First-principles data

r2SCAN predicts that a He$_{i}$ center in Sr$_3$W$_2$O$_9$ (space group C2/c) has a binding energy of one added He atom of -1.37 eV, a volume that one added He atom takes up of 11.6 Å³ and a change of the cell's net moment with one He atom added of 0.00 μB. r2SCAN predicts that interstitial He in Sc2Ru12P7 (space group P-6) (remark: in a cell of 42 atoms) has a binding energy of one added He atom of -2.59 eV and a volume that one added He atom takes up of 6.4 Å³. r2SCAN gives a He$_{i}$ center in B1 ThSb (remark: in a cell of 16 atoms) a binding energy of one added He atom of -1.69 eV and a volume that one added He atom takes up of 7.0 Å³. r2SCAN predicts that a He$_{i}$ center in HfZr$_5$C$_6$ (space group C2/m) has a binding energy of one added He atom of -4.24 eV, a volume that one added He atom takes up of 5.2 Å³ and a change of the cell's net moment with one He atom added of 0.00 μB. r2SCAN predicts that a He$_{i}$ center in La$_2$C$_2$S (space group C2/c) has a binding energy of one added He atom of -1.23 eV, a volume that one added He atom takes up of 6.0 Å³ and a change of the cell's net moment with one He atom added of 0.00 μB. r2SCAN predicts that a He$_{i}$ center in TiMoAl$_6$ (space group P4/mmm) has a binding energy of one added He atom of -3.99 eV, a volume that one added He atom takes up of 8.2 Å³ and a change of the cell's net moment with one He atom added of 0.00 μB. r2SCAN predicts that a He$_{i}$ center in HfTaN (space group P4/nmm) has a binding energy of one added He atom of -3.73 eV, a volume that one added He atom takes up of 7.1 Å³ and a change of the cell's net moment with one He atom added of 0.00 μB. r2SCAN gives a He$_{i}$ center in ScSi$_3$ (space group Cmcm) a binding energy of one added He atom of -2.13 eV, a volume that one added He atom takes up of 11.9 Å³ and a change of the cell's net moment with one He atom added of 0.00 μB. r2SCAN predicts that a He$_{i}$ center in Hf$_5$O$_2$N$_5$ (space group C2/m) (remark: in a cell of 24 atoms) has a binding energy of one added He atom of -2.36 eV and a volume that one added He atom takes up of 3.4 Å³. r2SCAN predicts that interstitial He in HfTiC2 (space group R-3m) has a binding energy of one added He atom of -4.88 eV, a volume that one added He atom takes up of 6.3 Å³ and a change of the cell's net moment with one He atom added of 0.00 μB. r2SCAN predicts that a He$_{i}$ center in zinc-blende InN has a binding energy of one added He atom of -1.54 eV, a volume that one added He atom takes up of 4.1 Å³ and a change of the cell's net moment with one He atom added of 0.00 μB. r2SCAN gives a He$_{i}$ center in C40 NbSi$_2$ (space group P6$_2$22) a binding energy of one added He atom of -4.72 eV, a volume that one added He atom takes up of 8.2 Å³ and a change of the cell's net moment with one He atom added of 0.00 μB. r2SCAN gives a He$_{i}$ center in Sr$_2$RhO$_3$ (space group Immm) a binding energy of one added He atom of -1.18 eV, a volume that one added He atom takes up of 4.9 Å³ and a change of the cell's net moment with one He atom added of 0.00 μB. r2SCAN predicts that a He$_{i}$ center in Ti$_6$CO$_2$ (space group P-31m) has a binding energy of one added He atom of -2.57 eV, a volume that one added He atom takes up of 3.1 Å³ and a change of the cell's net moment with one He atom added of 0.00 μB.